First-principles data

As2TeSe2 (C2/m) was studied in r²SCAN+rVV10, where its cell volume per atom equals 26.1 Å³ per atom.
A (001) slab of monoclinic Ni3PdGe4 (P21/m, no. 11) (nonmagnetic calculation) was studied in r²SCAN, where its workfunction equals 4.71 eV.
Within r²SCAN, a (111) slab of orthorhombic magnesium diselenite (MgSe2O5) (Pbcn, no. 60) is found to have a γ_surf of 0.38 J/m2.
Within r²SCAN+rVV10, β-As2Te3 (R-3m) is found to have a formation enthalpy of 0.01 eV atom⁻¹. In the lab, As2Te3 (C2/m) shows a formation enthalpy of -38 kJ/mol.
Within GGA-PBEsol, hexagonal Ta4GaC3 (P63/mmc, no. 194) is found to have a shear modulus G of 159 GPa and a Young's modulus of 395 GPa.
orthorhombic NaV8O14 (Pmc21, no. 26) was studied in r²SCAN, where its formation enthalpy equals -2.47 eV atom⁻¹.
Within r²SCAN, orthorhombic HfMoO4 (Cmmm, no. 65) is found to have a largest local moment of 1.13 μB and a saturation magnetic polarisation J_s of 0.32 T.
Within vdW-DF3-opt2, a (001) slab of orthorhombic Y3C (Immm, no. 71) is found to have a workfunction of 3.22 eV.